Computed values

| Formula | Space group | System | Theory | Result |
|---|---|---|---|---|
| monoclinic TaNbSe₃ | P2₁/m | -3% uniaxial deformation along [010] | DFT (PBE) | electronic density of states near the Fermi level (within about 0.2 eV) 0.403 states/eV per atom; E(ε) − E(0) 7.900 meV per atom; uniaxial stress (tension positive) -4.329 GPa |
| monoclinic NbWS₄ | Cm | +2.4% biaxial strain parallel to (100) | PBEsol+SOC | electronic density of states near the Fermi level (within about 0.2 eV) 0.432 states/eV per atom |